Computed values

Ca2HfTeO6 in C2/m, No. 12 by r2SCAN+rVV10 => calculated smallest direct gap 2.564 eV
TaMoCo2 intermetallic in Cmmm, No. 65 by PET-OMat-S (machine-learned potential) => volume 13.5 Å³/atom
LiRhAl2 intermetallic in Fm-3m, No. 225, +2% equibiaxial strain in (001), other strain components zero by PBE => density of states within about 0.2 eV of the Fermi level 0.377 states/eV per atom, mean Fermi velocity 8.022 10⁵ m/s
La3FeAl2O9 in P4/mmm by r2SCAN (remark: doubtful: the k-mesh, or the interpolation on it, may be too coarse) => largest spin moment on one atom 3.886 μB
CsW2O6 in Fd-3m by PBE (remark: doubtful: the average over energy may be far from the value at the Fermi level itself, and can even change the other way) => density of states within about 0.4 eV of the Fermi level 0.507 states/eV per atom
ReMn5Pt2 intermetallic in P4/mmm, No. 123, +1.5% biaxial strain parallel to (001) by LDA => density of states within about 0.2 eV of the Fermi level 0.832 states/eV per atom, spin polarisation near the Fermi level -8.93 %, largest spin moment on one atom 2.937 μB
SrZrNi4P4 in C2/m by optB88-vdW => calculated band gap 0.00 eV
ReSeTe in P-6m2 by r2SCAN+rVV10 => net moment 0.25 μB/atom